First-principles data

## tetragonal AlGaAs$_2$(100) [zincblende (110)]/rhombohedral Ba$_3$V$_2$O$_8$(01-12) heterostructure
r2SCAN+rVV10 with HSE06 band edges results
valence-band offset (AlGaAs$_2$ minus Ba$_3$V$_2$O$_8$): 3.97 eV
conduction-band offset (AlGaAs$_2$ minus Ba$_3$V$_2$O$_8$): 0.38 eV

## C$_{49}$-TiSi$_2$–6H-SiC(000-1) interface
r²SCAN results
interfacial energy: 1.69 J m⁻²

## cubic HfN(100)/orthorhombic CaCl$_2$(100)
r2SCAN+rVV10 results
remark: this method failed a lab check: work of separation
ideal work of separation (W$_{sep}$): 0.53 J m⁻²

## amorphous Al0.8Ta0.2O1.03N0.44 on 4H-SiC
r2SCAN with hybrid band edges results
remark: a learned potential made the glass
valence-edge offset (barrier for holes from 4H-SiC into Al$_{0.8}$Ta$_{0.2}$O$_{1.03}$N$_{0.44}$): 1.588 eV

## CoZn$_{13}$–Si(110) interface
r²SCAN results
interfacial energy: 0.88 J m⁻²

## orthorhombic ScGe(001)/tetragonal PaAs$_2$(001)
r2SCAN+rVV10 results
ideal work of separation (W$_{sep}$): 1.35 J m⁻²
shortest interfacial contact distance: 2.50 Å
contact potential difference V$_{CPD}$: -0.93 eV

## hexagonal Ru$_2$B$_3$(10-10)/tetragonal CdGeAs$_2$(101)
r2SCAN+rVV10 results
shortest interfacial contact distance: 2.04 Å
interfacial dipole shift: 0.40 eV

## largely disordered Lu3Pd on amorphous ZrO2 with 2 O/nm² between them
r2SCAN with HSE06 band edges results
remark: a learned potential made the glass; doubtful
p-SBH: 4.342 eV

## tetragonal Ba$_2$ZrO$_4$(001)/tetragonal Cu$_2$CdGeTe$_4$(001)
r2SCAN+rVV10 results
ideal work of separation (W$_{sep}$): 0.77 J m⁻²
shortest interfacial contact distance: 1.90 Å
interfacial dipole shift: -1.87 eV

## Bi in place of Si at the interface of Ti5Si3(0001) on Si(111), 1.95×10¹⁴ per cm²
HSE06 results
remark: a nearly equal site gives another shift; the contact is strongly strained; this method puts another site lower; an idealized interface; the same calculation in r2SCAN failed its lab check
energy change on moving the impurity from the main interface site to a substitutional site in the silicon interior: 1.27 eV
relative energy (Si site in the 3rd Si atomic layer vs. main interface site): 0.42 eV
E(Si site, 2nd atomic layer of Si) − E(main interface site): 0.00 eV
energy with respect to the main interfacial site when replacing Si in the first atomic layer of silicon: -0.10 eV
energy difference ΔE (Si site in the bulk-like region of Ti$_5$Si$_3$ minus main interfacial site): 1.04 eV

## cubic RuSi(110)/rhombohedral RbDyS$_2$(10-11) heterostructure
r2SCAN+rVV10 with HSE06 band edges results
remark: 4f levels left out
valence-band offset (RuSi minus RbDyS$_2$): 2.05 eV
conduction-band offset (RuSi minus RbDyS$_2$): -0.40 eV

## monoclinic La$_2$Si$_2$O$_7$(011)/tetragonal SrWO$_4$(001)
r2SCAN+rVV10 results
ideal work of separation (W$_{sep}$): 1.01 J m⁻²
shortest interfacial contact distance: 2.39 Å
interfacial dipole shift: -2.84 eV